δ-WN [P-6m2]
functional: DFT-PBEsol
density of states within about 0.4 eV of the Fermi energy: 0.504 states/eV per atom

Y4Ag2InGa [R-3m]
functional: DFT-PBEsol
volume per atom: 23.6 Å³ per atom

W2Mo2STe7 [P3m1], neutral tellurium vacancy defect (v_Te) (site 6 of 7), 36-atom cell, chemical potentials of the pure elements
functional: rVV10
remark: doubtful: a reported test of magnetic order or of stability may not show what is said of it
E_f: 1.86 eV

glaserite-type Rb3NaRu2O8, neutral rubidium interstitial (Rb_i), 28-atom host supercell
functional: DFT-PBEsol
total spin moment ms of the cell: 7 μB
max. atomic spin moment ms: 0.824 μB

Sr4Ca3Au2 [C2/m], (010) surface, 4.1 Å film
functional: DFT-HSE06
remark: doubtful: it includes the strain energy of another functional's geometry
surface energy per unit area: 0.40 J/m2

Ta4Nb2VC7 [R3m], tin replacing tantalum (Sn_Ta) (site 3 of 4), x_Sn = 25%
functional: DFT-r2SCAN
a-axis length: 3.152 Å
unit cell dimension c: 54.55 Å
⟨d⟩ from the doped site to its 6 NNs: 2.335 Å
per-atom volume change ΔV/V0: 2.913 %

anatase-type ZrO2 [I41/amd], (110) slab, film thickness 7.1 Å
functional: DFT-r2SCAN
electron affinity: 2.36 eV
experimental value: ZrO2 (phase not stated): electron affinity 2.4 eV

Pd3Au3Ga2 [P-62m], (10-10) slab, film thickness 6.1 Å
functional: DFT-PBEsol
density of states within about 0.2 eV of the Fermi energy: 0.387 states/eV per atom

α-FeSi2
functional: HISS
density of states within about 0.4 eV of the Fermi energy: 0.224 states/eV per atom

cubic BaFeO3 [Pm-3m], germanium replacing iron (Ge_Fe), site fraction 1/7
functional: PBEsol+DMFT
largest long-lived d-shell local moment in the paramagnetic state: 3.819 μB
maximum instantaneous local moment of a d shell: 3.956 μB

BaZrO3 [R-3c], (11-20) surface, 8.9 Å film
functional: HISS
valence band maximum below the vacuum level: 7.39 eV

CsAsF4 [C2], (100) surface, 11.4 Å film
functional: r2SCAN-L
electron affinity: 1.85 eV

thortveitite-type In2Si2O7, rhodium replacing silicon (Rh_Si), site fraction 1/6
functional: DFT-HSE06
calculated largest eigenvalue gap in the neighborhood of the Fermi level: 2.588 eV
calculated gap between the highest occupied and lowest unoccupied levels: 2.588 eV
total spin moment ms of the cell: 1 μB
max. atomic spin moment ms: 0.602 μB

LaCu2P2, (10-11) film, about 12 Å thick (on the ordered crystal's own axes)
functional: DFT-r2SCAN
density of states within about 0.2 eV of the Fermi energy: 0.640 states/eV per atom

K2AuCoO4 [Amm2], (010) slab, film thickness 4.4 Å
functional: DFT-PBEsol
max. atomic spin moment ms: 1.452 μB

SrCoGa5 [P4/mmm], Ge substituting for Ga (12-fold site), 1 in 20
functional: vdW-DF3-opt1
density of states within about 0.4 eV of the Fermi energy: 0.412 states/eV per atom

MgZn7O8 [R3m], neutral O vacancy (site 2 of 8), 48-atom cell, from the pure elements
functional: DFT-HSE06
E_f: 4.02 eV

Rb2PdF5 [P4/mmm]
functional: DFT-PBEsol
density of states within about 0.4 eV of the Fermi energy: 0.080 states/eV per atom

Ba3Ga2Ge2 [Immm], zinc replacing gallium (Zn_Ga), site fraction 1/10
functional: r2SCAN+rVV10
density of states within about 0.4 eV of the Fermi energy: 0.393 states/eV per atom

Bi3PS3 [P21/m], (010) slab, film thickness 4.1 Å
functional: PET-OMat-S (machine-learned potential)
surface energy per unit area: 0.20 J/m2

VMoN2 [P-6m2], (11-20) slab, film thickness 8.4 Å
functional: DFT-PBEsol
density of states within about 0.2 eV of the Fermi energy: 0.440 states/eV per atom

MgZnGa [P-6m2], (11-20) slab, film thickness 8.7 Å
functional: DFT-HSE06
work function Φ: 4.24 eV

CaBiO2I [I4mm], (100) slab, film thickness 6.0 Å
functional: DFT (LDA)
valence band maximum below the vacuum level: 4.32 eV

CaIn6Sn [P4/mmm], neutral indium vacancy defect (v_In) (site 2 of 2), 32-atom cell, chemical potentials of the pure elements
functional: DFT-r2SCAN
remark: doubtful
E_f: 0.51 eV

La3PAs2 [Immm], (001) slab, film thickness 12.9 Å
functional: DFT-r2SCAN
average nearest-neighbor distance ⟨dNN⟩: 2.966 Å
extent of the slab's atomic coordinates along the surface normal: 10.74 Å
minimum nearest-neighbour distance: 2.884 Å

ordered InAs0.5Sb0.5 [I-42d]
functional: GAM
bulk elastic modulus: 34 GPa

TiMo3Se7Te [P1], bismuth replacing selenium (Bi_Se) (site 3 of 7), site fraction 1/14
functional: HSE06+D3(BJ)
energy of substitution: 2.13 eV

TaWMo2 [P4/mmm]
functional: DFT-PBEsol
volume per atom: 15.9 Å³ per atom

La2Ni4InGa3 [P-4m2], neutral La interstitial, 30-atom cell
functional: DFT-r2SCAN
density of states within about 0.4 eV of the Fermi energy: 0.584 states/eV per atom

BaLaS2F [P4/nmm], (100) slab, film thickness 4.2 Å
functional: DFT-HSE06
valence band maximum below the vacuum level: 6.00 eV

ScTe [P4/nmm], (110) slab, film thickness 5.6 Å
functional: DFT-HSE06
calculated energy band gap: 0.00 eV

Zr3GeO8 [I-42m]
functional: PBE0
calculated largest eigenvalue gap in the neighborhood of the Fermi level: 6.530 eV
calculated gap between the highest occupied and lowest unoccupied levels: 6.530 eV